First-principles data

At the DFT-HSE06 level, a W_Ta center in Ti7TaC4 [R3m] (1 of 4 replaced) shows a density of electronic states g(E) within roughly 0.4 eV on either side of the Fermi level of 0.402 states/eV per atom.